Computed values

Crystal & Symmetry & Case & Method & Result \\
\hline
TiSn$_2$O$_6$ & P4$_2$/mnm, No. 136 & temperature: 300 & r²SCAN & lattice thermal conductivity in its best direction at 300 K by the Boltzmann equation in r2SCAN 20.91 W/(m K); mean lattice thermal conductivity with one isotope of each element at 300 K by the Boltzmann equation in r2SCAN 19.21 W/(m K); share of the heat-carrying phonons' scattering that is by four-phonon collisions at 300 K by the Boltzmann equation in r2SCAN 3.8 %; free path beyond which half of the heat is carried at 300 K by the Boltzmann equation in r2SCAN 62.8 nm; lattice thermal conductivity along a at 300 K by the Boltzmann equation in r2SCAN 17.59 W/(m K); lattice thermal conductivity along b at 300 K by the Boltzmann equation in r2SCAN 17.59 W/(m K) \\
Ta$_4$WSb$_3$As & Cm, No. 8 & - & r²SCAN+rVV10 & energy of formation -0.2 eV/atom \\
TlLaO$_3$ & R-3, No. 148 & - & a learned potential, harmonic, on a structure that the potential relaxed and DFT didn't & lowest optical phonon at Γ (negative if imaginary) by a learned potential 89 cm⁻¹; highest phonon at Γ without the LO shift by a learned potential 553 cm⁻¹; lowest phonon among the waves that double the cell (negative if imaginary) by a learned potential 25 cm⁻¹; most imaginary phonon (negative, or 0 if there is none) by a learned potential 0 cm⁻¹; top of the phonon spectrum by a learned potential 573 cm⁻¹; mean phonon frequency by a learned potential 256 cm⁻¹ \\
K$_2$Li$_2$Ba$_4$Ag$_4$Po$_3$Te$_9$ & Pmm2, No. 25 & - & r²SCAN & energy of formation -1.1 eV/atom \\
Cs$_{14}$Rb$_4$O$_7$ & P-3, No. 147 & wavelength: 633, thickness: 10 & r²SCAN & redness a* 4; yellowness b* 30; chroma C* 30; share of sunlight that a flat surface absorbs 78 %; transmittance of daylight through a film 10 nm thick 80 %; width of the hyperbolic range of photon energy 0.47 eV \\
TaVMo$_2$ & Fm-3m, No. 225 & - & r²SCAN & density 11.34 g/cm³; energy above competing phases 54 meV/atom; cohesive energy 6.09 eV/atom; states at Fermi level 0.60 per eV per atom \\
2H-CuScO2 & P63/mmc & - & HSE & highest vibration at Γ, without the longitudinal shift, in HSE06 747 cm⁻¹; strength of the strongest infrared line in HSE06 2000 km/mol per formula unit; strength per volume of all the infrared lines in HSE06 55.92 km/mol per Å³; share of the strongest infrared line in the strength of all, in HSE06 70 %; frequency of the strongest infrared line in HSE06 352 cm⁻¹ \\
Hg$_2$GeSe$_4$ & P-42m, No. 111 & - & DD-RSH-CAM with spin-orbit coupling & computed excess of the least direct gap over the band gap by DD-RSH-CAM 0.00 eV \\
Pd$_2$AgZn & I4/mmm, No. 139 & - & r²SCAN & energy of formation -0.3 eV/atom \\
Sr$_4$PtAs$_2$ & I-42d, No. 122 & temperature: 300 & r²SCAN & lattice thermal conductivity along c at 300 K by the Boltzmann equation in r2SCAN 1.20 W/(m K) \\
BaTaO3 & Pm-3m & - & r²SCAN & bulk modulus 196 GPa \\
Ba$_9$Bi$_4$C$_6$H$_6$Te$_4$I$_5$F$_{17}$ & P3, No. 143 & - & rev-vdW-DF2 & volume 22 Å³/atom \\